Computed values

Compound & System & Method & Lowest Wiberg bond order from Cu to the ligand's amine N & Highest Wiberg index of the Cu–N(amine) bonds to the ligand \\
\hline
Cu(C$_{6}$H$_{18}$N$_{4}$)⁺ (aq) & roughly tetrahedral, singlet, ligand bound by 4 amine N; ligand, in any protonation state: triethylenetetramine & ωB97M-V/SMD//B3LYP-D4 with no outer waters & 0.07 & 0.20 \\